PdLaMgSi$_{2}$ (#119) / r2SCAN / computed band gap 0.00 eV
orthorhombic SnS (#62), tin-site molybdenum, 1 in 16 / r2SCAN / substitution energy 1.91 eV
Ga2Al3P4Sb (Imm2), S substituting for P (site 3 of 4), 1 in 12 / r²SCAN+D3(BJ) / substitution energy 0.41 eV
Na$_{2}$RbCsSe$_{2}$ (#99), sodium-site lead, 1 in 8 / PBEsol / substitution energy 2.43 eV
Y$_{2}$SbTe (#123), antimony-site germanium, 1 in 8 / r2SCAN / lattice constant a 4.363 Å / lattice constant c 6.162 Å / mean distance from the doped site to its 6 nearest neighbours 2.936 Å / change in volume per atom -0.767 %
ScRbO$_{2}$, (110) surface slab, about 10 Å thick (on the ordered crystal's own axes), with Na for the outermost Rb / LDA / electron affinity 2.27 eV
Ga$_{3}$Al$_{3}$IrCa (#99) / SevenNet-0 (machine-learned potential) / bulk modulus 79 GPa
Al$_{2}$Pd$_{4}$Mg$_{3}$ (#164), (11$\bar{2}$0) facet, 8.7 Å film / HSE06 (remark: doubtful: it includes the strain energy of another functional's geometry) / surface energy 1.19 J/m²
Zn$_{4}$Mg$_{3}$S$_{2}$Se$_{5}$ (#160), neutral vacancy on the zinc sublattice (site 3 of 4), 42-atom cell / r²SCAN+D3(BJ) (remark: doubtful: the moment doesn't fit the electron count, so bands are partly filled on this k-mesh) / net spin moment of the cell 1.747 μB / largest spin moment on one atom 0.304 μB
Fe$_{6}$BGe$_{2}$ (#189) / PBEsol / shear modulus (Hill average) 88.84 GPa / Young's modulus (Hill average) 232.0 GPa / elastic constant C11 318.1 GPa / elastic constant C12 169.2 GPa / elastic constant C13 148.4 GPa / elastic constant C33 246.6 GPa
HfTi3V2Ta4C10 (Pm) / HSE06 / density of states within about 0.4 eV of the Fermi level 0.252 states/eV per atom / energy of mixing from Ti2VTa2C5 and Hf2VTa2C5 in the R3m structure 9.017 meV/atom
CuGd$_{2}$O$_{4}$ (#64) / PBEsol+DMFT / largest lasting moment of a d shell in the paramagnet 0.274 μB / largest instantaneous moment of a d shell 0.804 μB
K2CdSbH (P21/m), (010) surface, 4.8 Å film / HSEsol / computed smallest direct gap 2.155 eV
Rh$_{17}$AgW$_{6}$ (#5) / HSE06 / density of states within about 0.4 eV of the Fermi level 0.515 states/eV per atom
CrIn$_{2}$ScO$_{6}$ (#146) / B3PW91 / largest spin moment on one atom 2.865 μB
Hf$_{7}$C$_{2}$N$_{5}$ (#139), hafnium-site molybdenum (site 3 of 4), 7.14% Mo / r²SCAN-L / density of states within about 0.4 eV of the Fermi level 0.288 states/eV per atom
LaRu2AlO6 (Pmn21), Ba substituting for La, 1 in 4 / PBEsol / lattice constant a 7.537 Å / lattice constant b 5.559 Å / lattice constant c 5.190 Å / mean distance from the doped site to its 8 nearest neighbours 2.623 Å / change in volume per atom 0.925 %
Co$_{6}$MnP$_{4}$ (#187) / LDA / density of states within about 0.4 eV of the Fermi level 0.647 states/eV per atom / spin polarisation near the Fermi level -29.42 % / largest spin moment on one atom 3.277 μB
Cr3GaHfSe8 (R3m) / TM / computed gap between filled and empty levels 0.000 eV
Ti2TaMo2 (R-3m), neutral Ta-on-Ti antisite, 35-atom cell / r²SCAN+rVV10 / density of states within about 0.4 eV of the Fermi level 1.024 states/eV per atom
AuY, (100) surface slab, about 11 Å thick, with Pd for the outermost Au / r2SCAN / work function 3.43 eV
Hf$_{4}$S$_{5}$SeTe$_{2}$ (#6), free-standing 2D crystal, 2 layers / r²SCAN+D3(BJ) (remark: doubtful) / electron affinity 4.88 eV
SnGeSe$_{2}$, free-standing 2D crystal / PBEsol / ionization potential 4.28 eV
PtHfS$_{3}$Se (#6), free-standing 2D crystal, 1 layer / HSE03 / computed band gap 1.44 eV